| formula | system | functional | remark | binding energy per atom against isolated adatoms (positive if bound) [eV] | energy per atom relative to the bulk metal [eV] | binding energy per atom against free atoms (positive if bound) [eV] |
|---|---|---|---|---|---|---|
| supported Fe_3 cluster on Mo(110) with a half-monolayer (2×1) adlayer of O in 3-fold hollows | lowest form found, including any reaction with the surface | RPBE | the same calculation in r2SCAN+rVV10 missed its lab check; it reacts with the surface, and a lower structure may well be missing; its magnetic state differs between methods | 0.60 | 0.89 | 3.38 |